Simulation summary

- orthorhombic Ag1 In2 Zn1 (Amm2): DFT (r2SCAN) 4d-projected electron count per Ag site in the occupied bands 9.8, occupied Ag 4d band center relative to the Fermi level -5.52 eV, 3d-projected electron count per Zn site in the occupied bands 10, occupied Zn 3d band center relative to the Fermi level -7.82 eV, 5s-projected electron count per In site in the occupied bands 1.5, occupied In 5s band center relative to the Fermi level -5.07 eV
- monoclinic Ca2 Hf1 Mn1 O6 (P2₁/c): r2SCAN+U shifted to the HSE06 gap refractive index at 589 nm at 18° to the c axis 2.27, refractive index n at 16° from [100] (λ = 589 nm) 2.27, index of refraction along b at a wavelength of 589 nm 2.28
- Rb5NpS6 (C2/m): r2SCAN+rVV10 shifted to the HSE06 gap refractive index n at 29° from [100] (λ = 589 nm) 2.58, index of refraction along b at a wavelength of 589 nm 2.60, refractive index at 589 nm at 49° to the c axis 2.63
- tetragonal Mg1 Ni2 O4 (I4₁/amd): r2SCAN+U energy above the convex hull 37 meV per atom, density 4.90 g cm⁻³